crystal & space group & system & method & remark & common logarithm of the vacancy content per matrix atom that puts half of the H in H–vacancy complexes at 100 °C & common logarithm of the vacancy content per matrix atom that puts half of the H in H–vacancy complexes at 400 °C & common logarithm of the vacancy content per matrix atom that puts half of the H in H–vacancy complexes at 800 °C \\
\hline
elemental tantalum & P42/mnm & H–vacancy complex, lowest in energy of the symmetry-distinct Ta sites & r2SCAN+rVV10 on rescaled r2SCAN geometries & not checked against measurements & -4.6 & -2.8 & -1.9 \\
tantalum nitride Ta5N6 & P63/mcm & hydrogen trapped by the tantalum vacancy, lowest in energy of the symmetry-distinct Ta sites & r2SCAN & not checked against measurements; the real crystal is probably full of vacancies, unlike this ideal one; a site further from the vacancy may bind it more & -2.8 & -2.1 & -1.8 \\